Simulation summary

With r2SCAN+D4, we obtain for W2O3Cl4 (C2/m, monoclinic) a formation enthalpy of -1.66 eV/atom.

With r²SCAN, we obtain for Tl8B2Se6BrCl (R3m, rhombohedral) a formation enthalpy of -0.52 eV/atom.

Calculations on La2PSe (R-3m, rhombohedral) with r2SCAN+rVV10 yield a formation enthalpy of -2.13 eV/atom.

Calculations on ZrAsBr (Pmmn, orthorhombic) with r2SCAN+D4 yield a formation enthalpy of -1.25 eV/atom.

Calculations on NaBa2AgH6 (P4/mmm, tetragonal) with r²SCAN yield a formation enthalpy of -0.40 eV/atom.

With r²SCAN, we obtain for Fe7SnN2 (I-42m, tetragonal) a formation enthalpy of 0.03 eV/atom.

Calculations on Nb4NiGa (P4/mcc) with r²SCAN yield a formation enthalpy of -0.24 eV/atom.

Calculations on BiPdTe (P-3m1) with r2SCAN+rVV10 yield a formation enthalpy of -0.28 eV/atom.

With r2SCAN+rVV10, we obtain for LiAcSb2Se (P4/nmm) a formation enthalpy of -1.24 eV/atom.

Calculations on TlSnVO4 (R3m, rhombohedral) with r2SCAN+rVV10 yield a formation enthalpy of -1.88 eV/atom.

Calculations on LaIrB (Cmce, orthorhombic) with r²SCAN yield a formation enthalpy of -0.75 eV/atom.

When BaBr2 (Pnma) is measured, the formation enthalpy is -2.6073 eV/atom (298 K). With r²SCAN, we obtain for orthorhombic BaBr2 a formation enthalpy of -2.55 eV/atom.

With GGA-PBEsol, we obtain for LiSr2Mg7P2 (P4/nmm, tetragonal) a formation enthalpy of -0.43 eV/atom.

Calculations on ThAuSn (P3m1, trigonal) with r²SCAN yield a formation enthalpy of -0.73 eV/atom.

With r2SCAN+rVV10, we obtain for monoclinic K2TeCl6 a formation enthalpy of -1.52 eV/atom.

With r2SCAN+rVV10, we obtain for Cs2PdI6 (I4/mmm, tetragonal) a formation enthalpy of -0.93 eV/atom.

With HSE, we obtain for AgZnP (F-43m, cubic) a formation enthalpy of -0.03 eV/atom.

With r2SCAN+rVV10, we obtain for Li2TeI6 (R-3, rhombohedral) a formation enthalpy of -0.70 eV/atom.

Calculations on BaAg2InSn (I4mm, tetragonal) with r²SCAN yield a formation enthalpy of -0.40 eV/atom.

Calculations on Na2LiSb (P6_3/mmc, hexagonal) with GGA-PBE yield a formation enthalpy of -0.51 eV/atom.

Calculations on Mg2RhAs (Fm-3m) with GGA-PBEsol yield a formation enthalpy of -0.29 eV/atom.

With GGA-PBEsol, we obtain for BaHoCo2O6 (R3, rhombohedral) a formation enthalpy of -1.98 eV/atom.

Calculations on Sr3LaPd4 (Im-3m, cubic) (spin polarisation off) with r²SCAN yield a formation enthalpy of -0.61 eV/atom.

With r²SCAN, we obtain for Cs4TeS5 (P1, triclinic) a formation enthalpy of -1.00 eV/atom.